Simulation summary

Q: What does GW (G0W0 from PBEsol) give for NbIr [P4/mmm] (-1% uniaxial strain along [001])?
A: The density of states within about 0.2 eV of the Fermi level is 0.777 states/eV per atom and the mean Fermi velocity is 6.357 10⁵ m/s.

Q: What does DFT-HSE06 give for Ta2PbKO6 [Fm-3m] (remark: doubtful: it includes the strain energy of another functional's geometry)?
A: The energy of formation is -2.43 eV per atom.